First-principles data

With HSE06, we obtain for the arsenic-vacancy pair (As_Si–V_Si) in α-quartz SiO2 (most stable configuration of each charge state) (remark: depends on the cell's size; the supercell may bias an open shell's anisotropy; not checked against measurements) a min eig(Pij), elastic dipole tensor, q = +1, EF − E_VBM = 0 (positive for expansion) of -29.5 eV, a P2 (principal elastic dipole components ordered P1 ≤ P2 ≤ P3, positive = expansive), q = +1, EF = E_VBM of -1.7 eV and a highest elastic dipole principal value for the defect with charge +1, Fermi level at the top of the valence band (expansion positive) of 9.0 eV.
Calculations on the chlorine-hydrogen pair (Cl_Se–H_i) in zinc selenide (ZnSe) (most stable configuration of each charge state) with HSE06 (remark: not checked against measurements) yield a P_min (q = 0), lowest principal value of the elastic dipole tensor Pij (P > 0 for expansion) of -2.3 eV, a median of the three elastic dipole tensor eigenvalues for the defect with charge 0 (positive when the crystal tends to expand) of 3.5 eV and a highest principal component of the elastic dipole tensor, P_max (charge state 0, positive for expansion of the host) of 4.9 eV.